Simulation summary

CH$_2$CHCHCH$_2$* + O* -> CH$_2$CHCCH$_2$* + OH* on Ru (10-15) | RPBE//rev-vdW-DF2 (remark: not checked against measurements) | reaction energy (each species adsorbed separately) 0.88 eV
SiCl$_4$(ads) → SiCl$_3$(ads) + Cl(ads) on the Mo(321) surface | r²SCAN+rVV10//rev-vdW-DF2 (remark: not checked against measurements) | reaction energy (each species adsorbed separately) -2.26 eV